DFT results

Formula & Space group & System & Functional & Remark & Result \\
\hline
BiTe$_3$ & P4/mmm, tetragonal & - & r²SCAN & doubtful & density of states within about 0.2 eV of the Fermi level 0.551 states/eV per atom \\
TaNi2Al & Fm-3m & +0.5% biaxial strain in the (001) plane & v2-sregTM & - & density of states within about 0.2 eV of the Fermi level 0.573 states/eV per atom; mean Fermi velocity 3.620 10⁵ m/s \\